DFT results

monolayer of WS2 atop a polar Ga2S3 monolayer isostructural with α-In2Se3, 2×2 on √3×√3 cells, rotated by 30°, the polar layer strained to fit, as the polar layer's dipole switches from away from WS2 to toward it | rev-vdW-DF2 (remark: not checked against measurements) | ΔE 0.76 meV Å⁻² | change in electrostatic potential discontinuity (vacuum above the slab minus vacuum below it) 2.645 V | change in the valence band discontinuity ΔEv (WS2 minus polar layer) -1.285 eV | change in the conduction band discontinuity ΔEc (WS2 minus polar layer) -1.270 eV | change in the average electrostatic potential at the WS2 atoms relative to that at the polar-layer atoms 1.276 V